tetragonal Al2Mg (#141) / TASK (remark: not checked against measurements) / ρ₀λ product along a (constant mean free path approximation): 7.98 ×10⁻¹⁶ Ω m² / product of bulk resistivity and electron mean free path for current along c, with constant mean free path: 9.62 ×10⁻¹⁶ Ω m² / (ρ₀λ)_avg, average over transport directions, constant mean free path: 8.46 ×10⁻¹⁶ Ω m²
SiI2CH2CHCH2* dissociation to CH2CHCH2* + SiI2* on CoSi2(111)-Si / rev-vdW-DF2 (remark: not checked against measurements) / ΔE_rxn (species adsorbed separately): 0.18 eV
gas-phase reaction MoCl5 + cyclo[OSiH2OSiH2OSiH2] → Mo(OSiH2OSiH2OSiH2Cl)Cl4, second reactant: a molecular model of a siloxane ring of three Si; surface modeled: silica / ωB97M-V//ωB97X-D3(BJ) / Eckart tunnelling factor κ at 100 °C for the highest TS: 1 / Eckart tunnelling factor κ at 200 °C for the highest TS: 1 / Eckart tunnelling factor κ at 300 °C for the highest TS: 1 / Eckart tunnelling factor κ at 400 °C for the highest TS: 1
antipolar ZrO2 (orthorhombic, Pbca, No. 61) with cation-site occupancies of 6.25% Y and 6.25% Sc and a compensating O-site vacancy fraction of 3.12%, stress-free, one quasi-random Zr28Y2Sc2O62 cell / DFT-LDA (remark: not checked against measurements) / short lattice constant of the pseudocubic cell: 5.026 Å / median of the three pseudocubic lattice parameters: 5.058 Å / longest pseudocubic lattice constant: 5.187 Å
elemental silicon (Si), Zn_Si, charge -2, no free-carrier scattering, 1e20 defects/cm³ / PBEsol (partly with r2SCAN force constants) + T-matrix and Boltzmann transport (remark: the same calculation in r2SCAN missed its lab check on dopants that give free carriers) / mean phonon relaxation rate due to defect scattering at 1 THz: 0.15 ns⁻¹ / mean phonon relaxation rate due to defect scattering at 1.5 THz: 1.1 ns⁻¹ / mean phonon relaxation rate due to defect scattering at 2 THz: 7.8 ns⁻¹ / mean phonon relaxation rate due to defect scattering at 3 THz: 130 ns⁻¹ / mean phonon relaxation rate due to defect scattering at 4 THz: 98 ns⁻¹ / mean phonon relaxation rate due to defect scattering at 6 THz: 81 ns⁻¹
N occupying the oxygen site in amorphous 2:3:1 In-Ga-Zn oxide, mean over sites / HSE06 hybrid DFT (remark: a learned potential made the glass; not checked against measurements, and a related check on crystals missed; a single hole may be bound too weakly) / (+/0) donor level below the conduction band: 0.88 eV / (0/-) acceptor level below the conduction band: 1.17 eV / (+/0) donor level above the valence band: 1.77 eV / (0/-) acceptor level above the valence band: 1.47 eV
InGaZnO4 in the amorphous state, O atom (bonded to 2 In, 1 Ga and 1 Zn; 2.96 Å from the defect) at interstitial H (charge -1; as a hydroxyl; nearest metals Ga at 2.4 Å, Ga at 2.5 Å, Zn at 2.8 Å, Ga at 2.9 Å and Ga at 3.1 Å) / r2SCAN meta-GGA (remark: such values missed their lab check; a learned potential made the glass; metals trap two of the electrons, and in HSE06 such forms are almost never as stable as charge +1) / ¹⁷O NMR quadrupolar coupling parameter C_Q: -3.34 MHz / electric field gradient asymmetry parameter: 0.25
an O vacancy holding two H in amorphous In-Ga oxide (In:Ga = 2:1), mean over sites / HISS (remark: a learned potential made the glass; not checked against measurements; only 4 of 8 sites gave a value) / energy change per H on filling the vacancy from H2 gas (negative if energy is released), charge state 0 when empty and 0 when filled, E_F = E_C: -0.02 eV / energy change per H on filling the vacancy from H2 gas (negative if energy is released), charge state +2 when empty and 0 when filled, E_F = E_C: 0.07 eV
a-SiO2 with 4.1 surface OH sites per nm², band of the bend of SiH bonded to two Cl and O (the lower in wavenumber of 2 such; one mode per cell) at the reacting site after the step O-H* + SiHCl3 → O-SiHCl2* + HCl, 1.5 nm² cell / DFT (PBEsol) (remark: not checked against measurements; one small patch, and a learned potential made the glass; the product may have lower forms) / I_IR per cell (E ⊥ surface): 23 km/mol
isolated neutral Cu–Pb diatomic system, lowest electronic state found, classical scattering by the repulsive part of the potential, by centre-of-mass energy / scalar-relativistic PBE0 (remark: not checked against measurements) / σ_m at 100 eV: 4.72 Å² / σ_m at 300 eV: 3.07 Å² / σ_m at 1000 eV: 1.73 Å² / σ_m at 3000 eV: 0.958 Å²
missing O atom at the (010) 180° domain wall of ferroelectric orthorhombic Hf0.5Zr0.5O2 (space group Pca2₁), with the tetragonal pattern reversed and the polar layers in register, which is locally Pbca, cations ordered in planes that alternate along c, charge +1, defect at (0.25, 0.75, 0.25) of the non-polar parent's cell, 3-fold O site, one defect per 53 Å² of wall / PBEsol on r2SCAN+rVV10 geometries (remark: not checked against measurements; uncorrected for its images' field, which can attract the wall) / binding energy between defect and domain wall, E_b > 0 for attraction: 0.003 eV / magnitude of ΔE between the domains on either side of the wall: 0.000 eV
cleavage of the N,N'-dimethylacetamidinate ligand from adsorbed AlH2(Me-amd) on Al/Ni-terminated NiAl(110) (both fragments remaining adsorbed), Me-amd: N,N'-dimethylacetamidinate / r2SCAN+rVV10//rev-vdW-DF2 (remark: this method puts whole depositions too far uphill) / ΔE_rxn (species adsorbed separately): 0.75 eV
third transition state in the aqueous cleavage of the Si-Ge bond of Si(SiH3)2(OH)-GeH3 (a cluster model of SiGe) by F⁻, 3 further explicit waters, etchant at 1 mol/L, associative path; at this point: H transfer / B3LYP-D4/C-PCM / internuclear distance of the scissile Si–Ge bond to the leaving group: 4.062 Å / imaginary-mode frequency ν_i (magnitude): 1244 cm⁻¹
a free-standing (011) film of 8 cation layers cut from polar orthorhombic (Pca21) HfO2, polar axis c, with 1 × (Cl⁻ added on the positive face and H⁺ added on the negative face) per 37 Å² cell / r2SCAN+rVV10 (remark: not checked against measurements) / fraction of the bulk polar displacement present at the slab centre, along the bulk polar direction: 106 % / in-plane cation–anion polar displacement magnitude δ_∥ at the film center: 0.216 Å / mid-film polar displacement δ_z (cations relative to anions, z toward the positive face): 0.217 Å
the reaction MoCp(CO)2(NO)* → Mo(CO)2(NO)* + (Cp)* on Mo(110) precovered with 11.4 H per nm², 1.75 nm² cell / harmonic transition-state theory on optB88-vdW//rev-vdW-DF2 (remark: the same calculation in rev-vdW-DF2 missed its lab check on clean surfaces' barriers; DFT didn't follow the whole path; may be too fast, as any rise to the separated fragments isn't counted) / log10(reaction probability per collision from the gas) at 300 °C, site blocking by the layer ignored: -0.2
amorphous In-Zn-O with In:Zn = 1:1, In atom (bonded to 5 O; 3.88 Å from the defect) at interstitial H (charge -1; as H on metal; nearest metals Zn at 1.7 Å, Zn at 1.8 Å, In at 2.2 Å, Zn at 3.3 Å and Zn at 3.3 Å) / r2SCAN meta-GGA (remark: not checked against measurements; a learned potential made the glass; usually not the lowest form at this charge; includes a lasting rearrangement of the glass; without the cell's charged background, about 0.2 eV higher per unit of positive charge; with the core hole its sign may differ) / initial-state contribution to the In 1s binding energy shift from the average over In atoms in the defect-free film: 0.09 eV / defect-induced initial-state shift in the In 1s binding energy of the same atom: 0.15 eV
atomic H adsorbed on Co(0001), with a full layer of H in fcc hollows, coverage 1.19 per nm² / r2SCAN+rVV10 / net Bader charge of the adsorbate: -0.29 e / ΔΦ: 0.00 eV / absolute Hirshfeld spin moment of the adsorbate: 0.00 Bohr magnetons
atomic Rh adsorbed on Si-terminated MnP-type RhSi(011) (axes b < a < c) / rev-vdW-DF2 / net Bader charge of the adsorbate: -0.63 e / adsorption-induced work function change at a coverage of one adsorbate per 1.58 nm²: -0.10 eV / highest harmonic vibrational frequency of the adsorbate: 190 cm⁻¹
gas-phase abstraction from MoOCl3 by atomic hydrogen to form MoOCl2 and HCl / ωB97M-V//ωB97X-D3(BJ) (remark: this method missed its lab check on transition metals' reaction enthalpies) / reaction enthalpy ΔH_r (298 K): -118.6 kJ/mol / reaction Gibbs energy Δ_rG at 100 °C and 1 bar: -131.6 kJ/mol / reaction Gibbs energy Δ_rG at 200 °C and 1 bar: -135.1 kJ/mol / reaction Gibbs energy Δ_rG at 300 °C and 1 bar: -138.4 kJ/mol / reaction Gibbs energy Δ_rG at 400 °C and 1 bar: -141.4 kJ/mol
SiCl4(ads) → SiCl3(ads) + Cl(ads) on HfSi(210) (Si termination, b < c < a setting) / r2SCAN+rVV10//rev-vdW-DF2 (remark: the same calculation in rev-vdW-DF2 missed its lab check; the saddle is mainly another motion than the bond's breaking) / activation energy (E_a) relative to the adsorbed reactant state: 0.33 eV / transition-state energy relative to the gas-phase reactant: -0.35 eV
one Zn atom on free-standing monolayer 1H-NbS2 with two S vacancies, one in each face and as close as they can be / r2SCAN+rVV10 on rev-vdW-DF2 geometries (remark: this method missed its lab check; noisy, as this method makes the sheet falsely magnetic) / binding energy at the most stable site, relative to the free atom (positive = bound): 1.86 eV / relative energy of the permeation transition state (reference: isolated atom): -0.09 eV / energy relative to an adatom on the pristine sheet at its deepest site: -0.63 eV / energy at the through-sheet saddle point with respect to an adatom on the defect-free sheet: 1.14 eV
wurtzite Al0.75Sc0.25N(0001) film sandwiched between Si-terminated NiSi2(111) electrodes under short-circuit conditions, 8 cation planes thick, ordered alloy with zigzag chains of the rarer cation, fluorite-type NiSi2 strained to fit the film, abrupt single-domain model / LDA on r2SCAN+rVV10 geometries (remark: the same calculation in r2SCAN+rVV10 missed its lab check; includes any change in the interface's bonding) / electron barrier with polarization pointing away from the electrode minus that with it pointing toward the electrode: 0.12 eV
orthorhombic ordered Hf0.5Zr0.5O2 (#65), C_O, on the 4g site with 1 Hf + 2 Zr neighbours at a mean 2.10 Å / HSE06 hybrid DFT (remark: the host's gap may be too narrow) / (4+/3+) transition level above the valence band: 2.87 eV / (4+/3+) transition level below the conduction band: 2.45 eV / (3+/-) transition level above the valence band: 2.89 eV / (3+/-) transition level below the conduction band: 2.43 eV / (-/2-) double acceptor level above the valence band: 3.12 eV / (-/2-) double acceptor level below the conduction band: 2.20 eV
amorphous In-Ga-Zn oxide (In:Ga:Zn = 1:3:6), Zn atom (bonded to 4 O; 3.28 Å from the defect) at an O vacancy (charge +2; the missing O was bonded to 2 Ga and 2 Zn; nearest metals Zn at 2.4 Å, Ga at 2.4 Å, Zn at 2.5 Å, Ga at 3.0 Å and Zn at 3.1 Å) / HSE06 on r2SCAN geometries (remark: such values missed their lab check; a learned potential made the glass) / zinc-67 quadrupolar coupling C_Q: 25.5 MHz
*CH3CCHC(CH2)O → *CH3CCHCCH2 + *O on the Co/Si-terminated CoSi(100) facet / harmonic transition-state theory on RPBE//rev-vdW-DF2 / log10 of the forward rate constant in s⁻¹ at 200 °C: 0.6 / log10 of the forward rate constant in s⁻¹ at 300 °C: 2.7 / log10 of the forward rate constant in s⁻¹ at 400 °C: 4.2 / log10 of the site-normalized backward rate constant in s⁻¹ at unit coverages, 300 °C: -0.5
otherwise H-covered Si(001)-2×1, reaction SiH3Cl(g) → SiH2Cl* + H* (dissociative adsorption) at the two atoms of one dimer (bare Ge and bare Ge), 2.36 nm² cell / HSE06-D3(BJ)//r2SCAN+rVV10 (remark: not checked against measurements) / E_ads before reaction (negative = bound): -0.48 eV / product energy referenced to the separated reactants: -2.00 eV
V_O near the a-HfO2/a-In3GaZn2O8 interface, 0.1 Å into the amorphous HfO2 from interface 1, total charge +2, reaction: H in the O vacancy + H on a nearby anion → the vacancy + H2 / HISS + transition-state theory with a kT/h prefactor (remark: one path at one site in one model; not checked against measurements) / common logarithm of the forward rate coefficient in s⁻¹, with zero-point correction, at 125 °C: 6.5 / common logarithm of the forward rate coefficient in s⁻¹, with zero-point correction, at 400 °C: 9.3
gaseous SiH3(CF3), name: (trifluoromethyl)silane / r2SCAN-D4//ωB97X-D3(BJ) (remark: this method's mean absolute error is over its lab check's limit; the ion is at best metastable) / AEA: -0.28 eV
substitutional Cl at the O site in amorphous In2O3, at an O site originally bonded to In at 2.06 Å, In at 2.13 Å, In at 2.21 Å, In at 2.44 Å, Fermi level at the conduction band minimum, against ½Cl2 and ½O2 / HSE06 (relaxed in HSE06) (remark: a learned potential made the glass; not checked against measurements; one site in one model) / defect formation energy, q = +1: 1.49 eV
4H-carborundum, Mg_Si–H_i, 4H polytype, charge 0, spin 1/2, on the quasi-cubic site of Si, about C1 symmetry, nucleus: C with 3 Si at 1.82 to 1.84 Å and 1 Mg at 2.06 Å, 3.5 Å from the atom with the most spin / r2SCAN on HSE06 geometries (remark: in a test radical the isotropic part was over 25% off the all-electron value) / carbon-13 contact hyperfine coupling: 17.2 MHz / dipolar part of the ¹³C hyperfine interaction, (A∥ − A_iso)/2: 13.0 MHz
the gas-phase dissociative ionization e⁻ + CH2FI → CH2F⁺ + I + 2 e⁻ / B2GP-PLYP-D3(BJ)//ωB97X-D3(BJ) (remark: this method's mean absolute error is over its lab check's limit) / reaction threshold energy from thermochemistry at 0 K: 11.19 eV
monoclinic tungstia (WO3) (#14), Si_i / HSE06 + a hydrogenic model with r2SCAN's band mass (remark: a lower state may be missing; the host's gap is unsure; this method missed its lab check) / (4+/3+) transition level above the valence band: 2.91 eV / (4+/3+) transition level below the conduction band: 0.20 eV / (3+/2+) triple donor level above the valence band: 3.00 eV / (3+/2+) triple donor level below the conduction band: 0.11 eV / (2+/+) double donor level above the valence band: 3.06 eV / (2+/+) double donor level below the conduction band: 0.05 eV